DFT results

At the HSE06 level, a nanosheet of Sn2AsBr [Pmn2_1] (2 ML) shows a CBM depth below vacuum of 4.59 eV.
According to r2SCAN+D3(BJ), copper replacing cadmium in CdCl2 [P-4m2] (on 1 of 8 sublattice sites) has a lattice parameter along the a axis of 4.085 Å, a c of 4.907 Å, a mean dopant–neighbour distance over the 4 closest atoms of 2.247 Å and a relative change in volume per atom of -2.497 %.
Experimentally, bulk HfO2 (phase not stated) has a band gap of 6.0 eV. According to HSEsol, the (001) surface of rutile HfO2 [P42/mnm] (6.4 Å film) has a theoretical band gap Eg of 5.66 eV.
At the PBEsol level, the Pb5Se4Te(11-20) surface [R-3m] (8.7-Å-thick slab) shows an E_surf of 0.35 J/m².
According to PBE, Te substituting for As (site 4 of 5) in Ga3Al2As5 [Cm] (1 in 15) has a substitutional energy of 0.92 eV.
According to PBEsol, the Hf6C5(110) surface [C2/m] (9.3-Å-thick slab) has an E_surf of 2.94 J/m².
Experiment gives bulk SiC (3C, F-43m) a band gap of 2.39 eV (298 K). At the PBE level, the (110) surface of 3C-SiC [F-43m] (12.4 Å film, hydrogen-capped) shows a theoretical band gap Eg of 1.82 eV.
At the PBEsol level, the CdI2-type RhTe2(10-10) surface (16.9-Å-thick slab) shows an E_surf of 0.79 J/m².
At the AM05 level, the bcc Au(110) surface (4.7-Å-thick slab) shows a density of states within about 0.2 eV of the Fermi energy of 0.349 states/eV per atom.
At the PBE level, a neutral gallium monovacancy (site 4 of 4) in Ga4Al2N5P [P3m1] (36-atom supercell, referenced to the pure elements) shows an energy of formation of 5.18 eV.
According to revPBE, the SrFe2O3(100) surface [Cmmm] (5.8-Å-thick slab) has a magnetic moment per atom of 1.11 Bohr magnetons per atom.
According to PBE+D3(BJ), a nanosheet of SnCuO2 [P4mm] (2 ML) (remark: doubtful: the k-mesh, or the interpolation on it, may be too coarse) has a work function φ of 5.00 eV.
According to PET-OMat-S (machine-learned potential), the (001) surface of OsSbS [P21/c] (8.7 Å film) has an E_surf of 1.19 J/m².
Measurements on La2O3 (C-form, Ia-3) find an optical gap of 5.6 eV (film, onset of strong absorption, UV absorption edge). According to PBEsol, the A-type La2O3(001) surface (18.1-Å-thick slab) has a theoretical minimum direct band gap of 3.971 eV.
At the PBE0@PBE level, Hf2ZrSnO8 [Fmm2] shows a theoretical largest energy gap near the Fermi level of 6.250 eV and a theoretical HOMO-LUMO energy gap ΔEHL of 6.250 eV.
According to rev-vdW-DF2, neutral antisite molybdenum on the sulfur sublattice (site 2 of 4) in Nb2WMoS8 [Pmm2] (24-atom supercell, referenced to the pure elements) has an energy of formation of 3.82 eV.
According to HSE06, Cu3TaSe2S2 [Cmm2] (remark: doubtful: it includes the strain energy of another functional's geometry) has an E_mix (ref. Cu3TaS4 and Cu3TaSe4, both P-43m) of -2.700 meV atom⁻¹.
According to PBEsol, CsNaBeF4 [P6_3] has a static dielectric constant κ of 5.3.
At the PBE level, the CdHgSSe(11-20) surface [R3m] (6.4-Å-thick slab) (remark: doubtful: it includes the strain energy of another functional's geometry) shows an E_surf of 0.23 J/m².
At the PBEsol level, the Si3C(11-20) surface [P3m1] (6.8-Å-thick slab) shows an ionization potential (IP) of 4.71 eV.
At the PBE level, a neutral interstitial nitrogen atom in CrB-type CaSi (32-atom host supercell) shows a density of states within about 0.4 eV of the Fermi energy of 0.352 states/eV per atom.
At the PET-OMAD-S (machine-learned potential) level, ZrTi2N3 [I4/mmm] shows an E_f of -1.91 eV/atom.
According to PBEsol, a neutral tantalum self-interstitial in TaNbC [P3m1] (27-atom supercell, referenced to the pure elements) has an energy of formation of 7.89 eV.
According to PBE, the In3PAsSb(11-20) surface [P3m1] (6.5-Å-thick slab) has an ionization potential (IP) of 4.80 eV.